DFT results

PET-OMAD-S (machine-learned potential) run on IrAu8 in I4/mmm, tetragonal finished: elastic stiffness c44 = 38.46 GPa, Hill-averaged Poisson ratio = 0.428